{"formula": "CHCC(C)CC* → CCCC* + CHC* on Ru(10-11)", "xc": "rev-vdW-DF2", "remark": "not checked against measurements", "energy of reaction with all species adsorbed separately [eV]": -0.32}
{"formula": "amorphous indium-zinc oxide (5:1 In:Zn)", "case": "In atom (bonded to 6 O at 2.04 to 2.49 Å), defect-free quenched configuration #1", "xc": "DFT (r2SCAN)", "remark": "such values missed their lab check, which had only other elements; a learned potential made the glass", "¹¹⁵In NMR quadrupolar coupling parameter C_Q [MHz]": 240, "quadrupole asymmetry parameter η": 0.43}
{"formula": "gas-phase reaction SiH3I → SiH2I + H", "xc": "optB88-vdW//PBE0-D3(BJ)", "remark": "not checked against measurements", "ΔH_rxn at 298 K [kJ/mol]": 362.5}
{"formula": "surface reaction Ti(N(CH3)2)(NH)(ads) + H(ads) → Ti(NH)(ads) + HN(CH3)2(ads) on N/Ti-terminated TiN(100)", "xc": "r2SCAN+rVV10//rev-vdW-DF2", "remark": "this method puts whole depositions too far uphill", "energy of reaction with all species adsorbed separately [eV]": 1.23}